Simulation summary

Q: What does DFT-r2SCAN give for C at a vacancy trap on the Ta sublattice of Ta₄N₅ (space group I4/m) (C with 1 N in its coordination shell, host N pushed out of the lattice sites) (remark: not checked against measurements; a site further from the vacancy may bind it more)?
A: The binding energy of interstitial carbon to the vacancy excluding ZPE (positive for attraction) is -0.05 eV and the Eb of interstitial C to the vacancy (with ZPE, Eb > 0 for attraction) is -0.06 eV.

Task: estimate the RPBE on rescaled r2SCAN geometries result for C at a vacancy trap on the N sublattice of tungsten mononitride (WN) (space group Pm3̄m) (nearest neighbors of C: 4 W) (remark: not checked against measurements).
Answer: binding energy of interstitial carbon to the vacancy excluding ZPE (positive for attraction) 1.11 eV and Eb(C–vacancy) for interstitial C (positive = bound, incl. r²SCAN ZPE) 1.11 eV